Calculated properties

Fe3MnO5(132) surface in Cmcm, outermost layer O (out of FeO), subsurface Fe (out of FeO) and O by r²SCAN+U → outward relaxation of surface O atoms relative to the slab center -0.13 Å
ordered W0.25Mo0.75(001) surface in Cmcm, outermost layer WMo3, subsurface WMo3 by r2SCAN → outward relaxation of surface W atoms relative to the slab center -0.12 Å, outward relaxation of surface Mo atoms relative to the slab center -0.08 Å
Ba3Cd2As4 in C2/m, (010) surface, ending in Ba3Cd2As4 over Ba3Cd2As4 by r²SCAN+rVV10 → outward relaxation of surface Cd atoms relative to the slab center -0.02 Å
Ga4Au3Sr(102) surface in P4/mmm, outermost layer Ga, subsurface AuGa by r2SCAN → outward relaxation of surface Ga atoms relative to the slab center -0.02 Å